Computed values

Within r2SCAN, Sr5Se4Te (001) in I4/m (film 6.3 angstroms in thickness) is found to have a specific surface energy of 0.37 J/m².